Computed values

Cd2 Cl8 K2 Pd1 (C2/m, monoclinic); PET-OMat-S (machine-learned potential) (remark: without LO-TO splitting); highest phonon wavenumber at q = 0 (without LO–TO splitting): 324 cm-1
Ir1 P1 Y1 (P-6m2, hexagonal); PET-OMat-S (machine-learned potential) (remark: without LO-TO splitting); highest phonon wavenumber at q = 0 (without LO–TO splitting): 355 cm-1